First-principles data

otherwise H-saturated Si(111) surface, band of the Si-H stretch of SiH bonded to three Si (2 modes per cell) beside the reacting site before the step B2H6(g) → BH3* + BH3(g) (at two neighbouring top atoms (bare Si and bare Si)), 1.2 nm² cell
functional: rev-vdW-DF2
harmonic band position averaged over modes with intensities as weights: 2072 cm-1

amorphous SiO2 with 4.1 OH/nm², band of the bend of OH bonded to Si (mixed with the Si-O stretch of O bonded to Hf and Si; Si-O stretch of OH bonded to Si; the higher in wavenumber of 2 such; one mode per cell) at the reacting site after the step O-H* + (O)2Hf(C5H5)(NMe2)* → (O)3Hf(C5H5)* + HNMe2 (earlier: HfCp(NMe2)3 binds at O-H and loses NMe2 as HNMe2, then the grafted group loses NMe2 as HNMe2 to another O-H), 1.5 nm² cell
functional: DFT (PBEsol)
remark: such values missed their lab check in r2SCAN+rVV10; one small patch, and a learned potential made the glass; the product may have lower forms
ν̃_harm: 995 cm-1

cubic BAs (F-43m), Si on As's site next to interstitial H, charge 0, Cs symmetry, local vibrational mode: the highest of 9, mainly a stretch of B-H
functional: PBEsol at r2SCAN's lattice
remark: rough, as the stretch pulls hard on its neighbours
harmonic mode frequency ω (64-site supercell, Brillouin zone sampled at one point): 2439 cm-1

ordered Hf0.5Zr0.5O2 (No. 7), complex formed by C substituting for O and Ti substituting for Hf (C_O–Ti_Hf), polar orthorhombic phase, Hf and Zr in alternate (001) planes, charge -2, at a 4-fold site of O, C1 symmetry, local vibrational mode: the only one, mainly a stretch of Ti-C
functional: HSE06 at r2SCAN's lattice
remark: its lab check passed, but had no case like this
ν_harm: 898 cm-1